With DFT (r2SCAN), we obtain for the Σ11 (332)[1-10] symmetric tilt grain boundary in bcc W a shortest tungsten-tungsten distance of 2.57 angstrom.